According to r2SCAN+U, the (0001) surface of Y7AlCr8Te8O48 (space group P-1) has an ionization potential (IP) of 6.13 eV.
According to r2SCAN, the (110) surface of Gd3GaO6 (space group Cmc21) has an ionization potential (IP) of 5.36 eV.
At the r2SCAN+U+rVV10 level, the (100) surface of CuCdF4 (space group I4/mcm) shows an ionization potential (IP) of 8.74 eV.
According to r2SCAN, the (100) surface of Nb9VO25 (space group I-4) has an ionization potential (IP) of 7.52 eV.